Task: estimate the PBEsol ΔSCF on r²SCAN+rVV10 geometries result for a surface Al atom (bonded to 6 Ni and 4 Al, and to F of the adsorbate; 0.1 Å above the adsorbate-free surface's top heavy atom; one of 2 alike) beside reacted XeF2 (split into Xe (with no bond to the surface) and 2 × F (on Al)) on pristine NiAl(110) (surface concentration Γ = 1.08 nm⁻²) (remark: its lab check passed, but had no case like this; other products may be lower).
Answer: Al 2p3/2 chemical shift referenced to the substrate's own Al 2p3/2 line 0.49 eV

Task: estimate the r²SCAN+rVV10 result for a wurtzite Al0.75Sc0.25N(0001) film sandwiched between two Cr(111) electrodes under short-circuit boundary conditions (monodomain layer 8 cation planes thick, lower-fraction cation ordered into zigzag chains, abrupt junctions, bcc Cr strained to be commensurate with the layer) (remark: not checked against measurements; the electrode is strained by up to 7.1%; an electrode reconstructed).
Answer: P_z(film center)/P_z(bulk) 99 %

Q: What does r²SCAN+rVV10 give for the etch step (*O)2Si(OH)2 + HI(g) → (*O)2SiI(OH) + H2O(g) (HI replacing OH) on α-quartz SiO2(0001) with 9.7 geminal silanols per nm² (1.44 nm² cell) (remark: this method missed its lab check on barriers; a higher saddle may lie on the way; the saddle covers only a later part of the step; the saddle covers only part of the step)?
A: The activation energy of the reverse reaction, measured from the adsorbed products is 0.72 eV.

Task: estimate the r2SCAN result for the Σ67 (337)[1-10] symmetric tilt grain boundary in diamond-cubic Si (remark: a lower structure may exist; may depend on the cell's size).
Answer: minimum Si-Si distance 2.28 Å

Q: What does ωB97M-V//ωB97X-D3(BJ) give for Cl⁻ production by DEA to gas-phase NCl2Br with NClBr as the neutral fragment (remark: not checked against measurements)?
A: The E_th (thermochemical, 0 K) is -2.03 eV.

Task: estimate the optB88-vdW//rev-vdW-DF2 result for the dissociation of adsorbed Al(CH3)Cl into adsorbed Al(CH3) and Cl on Rh(111) (remark: this method puts whole depositions too far uphill).
Answer: ΔE of reaction with adsorbates at infinite separation -0.12 eV

Task: estimate the rev-vdW-DF2 result for the reaction CH2OH* → CHOH* + H* on Al-terminated Al3Ta(110) (remark: not checked against measurements).
Answer: ΔE of reaction with adsorbates at infinite separation 1.07 eV

Task: estimate the r2SCAN result for an O atom (bonded to 2 Ga and 1 Zn; 3.62 Å from the defect) (the lower in shift of 2 such) at interstitial H (charge -1; as a hydroxyl; nearest metals Ga at 2.4 Å, Zn at 2.6 Å, In at 2.9 Å, Zn at 3.0 Å and Zn at 3.0 Å) in non-crystalline In–Ga–Zn oxide with [In]:[Ga]:[Zn] = 1:3:2 (remark: not checked against measurements; a learned potential made the glass; metals trap two of the electrons, and in HSE06 such forms are almost never as stable as charge +1; includes a lasting rearrangement of the glass; without the cell's charged background, about 0.2 eV higher per unit of positive charge; with the core hole its sign may differ).
Answer: ΔE_B(O 1s, initial state) with respect to the pristine-film O average -0.36 eV and defect-induced initial-state shift in the O 1s binding energy of the same atom -0.22 eV